compound	symmetry	theory	wavelength (dip in reflectance) [nm]	reflectance (dip in reflectance) [%]
Ba₄Ag₃Al	Pmm2, No. 25	r2SCAN	440	38
SrPdAuAl2	P4/nmm	r2SCAN	680	62
Ti₅NbRh₄	P4/mmm, No. 123	r2SCAN	480	45
La₆Ga₂N	C2/m, No. 12	r2SCAN	600	55
ScZr2Ru3	P4/mmm	r2SCAN	480	46
BaCd₂F₇	I4/mmm, No. 139	r2SCAN	630	1
YTiIr₂	Fm3̄m, No. 225	r2SCAN	480	40
ordered La₃IrSe₁.₅S₀.₅	C2/m, No. 12	r2SCAN+rVV10	670	19